| Formula | Symmetry | experiment | Functional | Result |
|---|---|---|---|---|
| Au$_{2}$RaF$_{12}$ | P$\bar{4}$m2 | - | r²SCAN+rVV10 | electron density of states mass 2.1 m_e; effective density of conduction states at 300 K 7.8e+19 per cm³; distance to the next conduction band 0.00 eV; hole mass 3.9 m_e; hole density of states mass 12 m_e; effective density of valence states at 300 K 1.1e+21 per cm³ |
| CsVO2(NO3)2 | P212121 | - | r²SCAN | quadrupole coupling size (V) 9.73 MHz; highest NQR line (V) 1.97 MHz |
| BaPt(CN)$_{4}$·4H$_{2}$O | C2/c | density 3.05 g/cm³ | r²SCAN+rVV10 | energy above hull 151 meV/atom; cohesive energy 4.74 eV/atom; density 3.34 g/cm³; formation energy with spin-orbit coupling -0.716 eV/atom |
| Ag$_{6}$ScLa$_{5}$ | Immm | - | r²SCAN | states at the Fermi level 0.83 per eV per atom |
| NaICl$_{4}$ | C2/c | - | r²SCAN+rVV10 | electron mass (at 7° from a) 1.1 m_e; electron mass (along b) 5.9 m_e; electron mass (at 7° from the normal to the ab plane) 20 m_e |
| Na₂TlGaSe₄ | #121 | - | r²SCAN+rVV10 | calculated least direct gap 1.55 eV; calculated band gap with spin-orbit coupling 1.45 eV |
| TaSc$_{4}$N$_{5}$ | Immm | - | r²SCAN | interband ε2 (0.5 eV) 4.0; interband ε2 (0.75 eV) 12; interband ε2 (1 eV) 26; interband ε2 (1.25 eV) 20; interband ε2 (1.5 eV) 7.5; interband ε2 (2 eV) 2.1 |
| InIrMg | P4$_{2}$/mmc | - | r²SCAN | bulk modulus 112 GPa |